Calculations on cubic potassium hexafluorotantalate(V) (No. 225) with DFT-r2SCAN yield a mean Bader basin volume (K) of 20.4 Å³, a mean Bader basin volume (Ta) of 8.6 Å³ and a mean Bader basin volume (F) of 17.2 Å³.